Calculated properties

formula	space group	system	method	remark	energy of formation [eV]
Pb<sub>8</sub>STe<sub>7</sub>	P-1, no. 2	neutral tellurium vacancy defect (site 4 of 4), 32-atom simulation cell, with respect to the elemental phases	optB86b-vdW	doubtful: it includes the strain energy of another functional's geometry	2.38
Ti<sub>3</sub>Ir<sub>2</sub>Si<sub>3</sub>	Cmcm, no. 63	neutral titanium-on-silicon antisite defect (next to 2 Ir and 7 Ti), 48-atom simulation cell, with respect to the elemental phases	BEEF-vdW	doubtful: it includes the strain energy of another functional's geometry	2.01
TiNbVSn	F-43m, no. 216	neutral niobium-on-vanadium antisite defect, 32-atom simulation cell, with respect to the elemental phases	GGA-PBEsol	-	0.06
IrPt<sub>3</sub>Sb<sub>8</sub>	R-3, no. 148	neutral antimony vacancy defect (next to 3 Pt and 1 Sb), 24-atom simulation cell, with respect to the elemental phases	r²SCAN	-	2.74
La<sub>3</sub>Pt<sub>2</sub>NiZn<sub>3</sub>	P-62m, no. 189	neutral platinum self-interstitial, 27-atom simulation cell, with respect to the elemental phases	HSE	doubtful: it includes the strain energy of another functional's geometry	-0.60
In6Ga2P3As5	P1	neutral Ga vacancy (next to 1 As and 3 P), 32-atom cell, from the pure elements	r²SCAN	-	4.25
Zr3Te2	I4/mmm	neutral Zr vacancy (13-fold site), 25-atom cell, Zr-rich	PET-MAD-S 1.6 (machine-learned potential)	doubtful: it includes the strain energy of another functional's geometry	2.31
RuPt<sub>2</sub>	I4/mmm, no. 139	neutral ruthenium vacancy defect, Ru-rich limit, 27-atom supercell	GGA-PBEsol	-	0.88
Y<sub>4</sub>GaN<sub>3</sub>	P6<sub>3</sub>/mmc, no. 194	neutral yttrium vacancy defect (6-fold site), 48-atom simulation cell, with respect to the elemental phases	PET-MAD-S 1.6 (machine-learned potential)	-	4.64
Zr2FeAl3	R-3m	neutral Zr-on-Fe antisite, 24-atom cell, from the pure elements	HSE	doubtful: it includes the strain energy of another functional's geometry	0.68
Zr<sub>6</sub>CI<sub>12</sub>	R-3, no. 148	neutral interstitial hydrogen atom, 38-atom simulation cell, with respect to the elemental phases	r²SCAN	-	0.26
Ca<sub>3</sub>Cu<sub>2</sub>Ga<sub>9</sub>	C2/m, no. 12	neutral gallium vacancy defect (6-fold site), 28-atom simulation cell, with respect to the elemental phases	HSE	doubtful: it includes the strain energy of another functional's geometry	1.18
BaNpP<sub>2</sub>O<sub>8</sub>	C2/c, no. 15	neutral barium vacancy defect, 48-atom simulation cell, with respect to the elemental phases	r²SCAN	doubtful: it includes the strain energy of another functional's geometry	10.40
ZrNb<sub>2</sub>N<sub>3</sub>	R32, no. 155	neutral niobium vacancy defect (site 2 of 2), 48-atom simulation cell, with respect to the elemental phases	MS-B86bl	doubtful: it includes the strain energy of another functional's geometry	0.92
Ba<sub>3</sub>Ti<sub>4</sub>O<sub>9</sub>	R-3m, no. 166	neutral titanium vacancy defect (site 1 of 2), 32-atom simulation cell, with respect to the elemental phases	MACE-MPA-0 (machine-learned potential)	-	1.89
BaIrRhSi<sub>2</sub>	I-4m2, no. 119	neutral iridium-on-silicon antisite defect, 25-atom simulation cell, with respect to the elemental phases	PET-OMat-S (machine-learned potential)	-	2.26
V6Ni7	R-3m	neutral V vacancy (14-fold site), 52-atom cell, Ni-rich	r²SCAN	doubtful	2.08
Ga<sub>3</sub>AlSe<sub>2</sub>S<sub>2</sub>	P3m1, no. 156	neutral gallium-on-selenium antisite defect (site 1 of 2), 32-atom simulation cell, with respect to the elemental phases	LDA	doubtful: it includes the strain energy of another functional's geometry	2.96
GaAl<sub>3</sub>As<sub>4</sub>	R3m, no. 160	neutral arsenic vacancy defect (site 2 of 4), 32-atom supercell under -2% (0001) biaxial strain ({111} of the parent cubic lattice), pure-element chemical potentials	PET-OMat-S (machine-learned potential)	-	3.45
UWB<sub>4</sub>	Cmmm, no. 65	neutral tungsten vacancy defect, 24-atom simulation cell, with respect to the elemental phases	HSE	doubtful: it includes the strain energy of another functional's geometry	2.42
SnGe<sub>11</sub>	C222, no. 21	neutral germanium vacancy defect (site 1 of 5), Sn-rich limit, 24-atom supercell	r²SCAN	-	2.66
Si<sub>6</sub>CGe<sub>5</sub>	Pm, no. 6	neutral silicon vacancy defect (site 2 of 6), 24-atom simulation cell, with respect to the elemental phases	GGA-PBEsol	-	2.29
Hf<sub>2</sub>Zr<sub>3</sub>C<sub>2</sub>N<sub>3</sub>	Cm, no. 8	neutral nitrogen vacancy defect (site 3 of 3), 30-atom simulation cell, with respect to the elemental phases	GGA-PBEsol	-	3.09
zinc telluride (ZnTe)	P-3m1, no. 164	neutral tellurium vacancy defect, Zn-rich limit, 36-atom supercell	PBEsol+D3(BJ)	doubtful: it includes the strain energy of another functional's geometry	2.88
antiperovskite Fe<sub>3</sub>ZnC	-	neutral carbon vacancy defect, 35-atom simulation cell, with respect to the elemental phases	SevenNet-0 (machine-learned potential)	-	-0.35
Ti3InN2	P63/mmc	neutral Ti-on-In antisite, 48-atom cell, from the pure elements	HSE	doubtful: it includes the strain energy of another functional's geometry	0.10
SrZnSi	P63/mmc	neutral Sr vacancy, 24-atom cell, from the pure elements	mBEEF	doubtful: it includes the strain energy of another functional's geometry	3.45
Ca<sub>2</sub>IrSn<sub>8</sub>	P4/mmm, no. 123	neutral tin vacancy defect (site 1 of 3), 33-atom simulation cell, with respect to the elemental phases	GGA-PBEsol	-	0.95
Hg2NiTeO6	R-3	neutral O vacancy, 40-atom cell, from the pure elements	r²SCAN	not the ground state	2.47
Fe3PtPd3Ni5	Pm	neutral Ni-on-Pd antisite (next to 4 Fe, 3 Ni, 3 Pd and 2 Pt), 24-atom cell, from the pure elements	MACE-MPA-0 (machine-learned potential)	-	0.03
K<sub>2</sub>PdO<sub>2</sub>	Cmc2<sub>1</sub>, no. 36	neutral palladium vacancy defect, 30-atom simulation cell, with respect to the elemental phases	r²SCAN+D3(BJ)	-	2.54
Al<sub>4</sub>PSb<sub>3</sub>	R3m, no. 160	neutral phosphorus vacancy defect, 32-atom simulation cell, with respect to the elemental phases	PET-OMat-S (machine-learned potential)	-	3.18